First-principles data

With r2SCAN+rVV10, we obtain for the hexagonal NbN (10-10)/orthorhombic AlInN2 (010) [wurtzite (10-10)] interface (remark: this method failed a lab check: work of separation) a W_sep of 1.63 J m-2.
With r2SCAN+rVV10, we obtain for the monoclinic Nb6C5 (11-1)/tetragonal NbP (101) interface a W_sep of 3.34 J m-2, a shortest film–substrate distance of 2.35 angstrom and a work function of Nb6C5 minus that of NbP of -1.82 eV.
Calculations on the fcc Cu (111)/monoclinic Ga4GeO8 (20-1) interface with r2SCAN+rVV10 (remark: this method failed a lab check: work of separation) yield a W_sep of 0.63 J m-2.
Calculations on Pt (001) on paratellurite-type TeO2 (100) with r2SCAN+rVV10 yield a film–substrate separation of 1.95 angstrom.
Calculations on Ti (0001) on Re-terminated rhenium diboride-type ReB2 (0001) with r2SCAN+rVV10 (remark: this method failed its lab check) yield a W_sep of 5.46 J m-2, a W_adh (upper limit 2 × metal surface energy) of 4.81 J m-2 and an equilibrium wetting angle θeq of 0 degrees.
Calculations on the α2-Ti3Al (0001)/hexagonal Ta5N6 (0001) interface with r2SCAN+rVV10 yield a W_sep of 2.64 J m-2, a shortest film–substrate distance of 2.93 angstrom and a work function of Ti3Al minus that of Ta5N6 of 0.16 eV.
Calculations on the AlSb (001)/ScIr2 interface with r2SCAN with HSE06 band edges (remark: this method failed its lab check) yield an n-type Schottky barrier height of 0.84 eV and a p-type Schottky barrier height of 0.73 eV.
Calculations on Au(001) on CdF2(111) (fluorite structure) with r2SCAN+rVV10 with HSE06 band edges yield an n-type Schottky barrier height of 1.09 eV.
Calculations on the β-Al0.75In0.5Ga0.75O3/β-(Al0.25Ga0.75)2O3 interface grown on β-Ga2O3(010) with a dielectric-dependent hybrid+SOC yield an electron barrier from β-Al0.75In0.5Ga0.75O3 into β-(Al0.25Ga0.75)2O3 of 0.506 eV, a calculated band gap Eg of β-Al0.75In0.5Ga0.75O3 of 4.960 eV and a calculated band gap Eg of β-(Al0.25Ga0.75)2O3 of 5.440 eV.
Calculations on crystalline HfMoN2/a-Al2O3, interfacial oxygen 4.5 nm⁻² with r2SCAN (remark: a learned potential made the glass; this method failed its lab check) yield a metal gate effective work function of 5.127 eV.
Calculations on Ti (0001) on Ti-terminated 312 MAX-type Ti3SiC2 (0001) with r2SCAN+rVV10 yield a film–substrate separation of 2.53 angstrom.
Calculations on the WC-type ZrTe (10-11)/hexagonal BaNiO3 (10-10) interface with r2SCAN+rVV10 yield a shortest film–substrate distance of 1.82 angstrom and a potential step due to the interface dipole of 0.54 eV.
With r2SCAN+rVV10, we obtain for the tetragonal TaP (101)/cubic InAs (110) interface a shortest film–substrate distance of 2.63 angstrom and a potential step due to the interface dipole of 0.23 eV.
With r2SCAN with HSE06 band edges, we obtain for the InAlAs2 (001)/YGa2 interface (remark: this method failed its lab check) an n-type Schottky barrier height of 0.14 eV and a p-type Schottky barrier height of 1.22 eV.
With r2SCAN+rVV10 with HSE06 band edges, we obtain for monoclinic CuAl (001) on an orthorhombic CsO (011) substrate (remark: this method failed a lab check: a barrier's change between two metals on one substrate) an n-type Schottky barrier height of 2.48 eV and a p-type Schottky barrier height of 0.75 eV.
With r2SCAN+rVV10, we obtain for Zn (0001) on BN (110) (zinc blende type) (remark: this method failed its lab check) a W_sep of 0.45 J m-2, a W_adh (upper limit 2 × metal surface energy) of 0.45 J m-2 and an equilibrium wetting angle θeq of 102 degrees.
With r2SCAN, we obtain for the SiGe (001)/HfPd3 interface an energy per unit interface area of 0.95 J m-2.
Calculations on orthorhombic Ag2BaSnSe4 (010) on a cubic SrF2 (111) substrate with r2SCAN+rVV10 with HSE06 band edges yield a hole barrier from Ag2BaSnSe4 into SrF2 of 5.07 eV and an electron barrier from SrF2 into Ag2BaSnSe4 of -3.13 eV.
With r2SCAN, we obtain for Mo-doped TiC(111)/4H-SiC(000-1) interface (Mo on Ti site) (3.05×10¹⁴ cm⁻²) (remark: an idealized interface; this method failed its lab check on Si and Ge) an energy change on moving the impurity from the main interface site to the Ti site in the first atomic layer of TiC of 0.82 eV, an energy difference (Ti site in the 3rd atomic plane of TiC minus main interface site) of 0.00 eV and an energy at the Ti site in bulk TiC relative to the main interface site of -0.10 eV.
Calculations on Ba (110) on fluorite-type BaF2 (111) with r2SCAN+rVV10 yield a film–substrate separation of 2.59 angstrom.
With HSE06, we obtain for Mo in place of Pt at the interface of PtSi(001) on Si(001) (0.84×10¹⁴ per cm²) (remark: an idealized interface; the same calculation in r2SCAN failed its lab check) an energy of the Pt-site substitutional defect in the fourth atomic layer on the PtSi side, relative to the primary interface site of 0.00 eV and an energy at the Pt site in bulk PtSi relative to the main interface site of -0.29 eV.
Calculations on MgRu/a-Al2O3 with r2SCAN (remark: a learned potential made the glass) yield a work function of the separated electrode of 3.287 eV and an unrelaxed work of separation of 1.772 J m-2.
Calculations on In_Ge or In_Si substitutional defect at the C49-TiSi2(010)/Si0.5Ge0.5(001) interface (1.62×10¹⁴ cm⁻²) with HSE06 (remark: a nearly equal site gives another shift; an idealized interface; the same calculation in r2SCAN failed its lab check) yield an energy at the Si site in bulk Si0.5Ge0.5 relative to the main interface site of 1.09 eV, an energy difference (Si site in the 3rd atomic plane of Si0.5Ge0.5 minus main interface site) of 0.60 eV, an energy change on moving the impurity from the main interface site to the Si site in the first atomic layer of Si0.5Ge0.5 of 0.02 eV, an energy change on moving the impurity from the main interface site to the Ge site in the first atomic layer of Si0.5Ge0.5 of 0.00 eV and a substitutional impurity energy on the Si site in bulk C49-TiSi2, relative to the main interface site of 1.38 eV.
Calculations on the SiGe (Ge content 87.5%)/In0.125Ga0.875As0.875P0.125 interface grown on GaAs(110) with HSE06+SOC (remark: this method failed a lab check: barrier for electrons) yield an electron barrier from Si0.125Ge0.875 into In0.125Ga0.875As0.875P0.125 of -0.025 eV.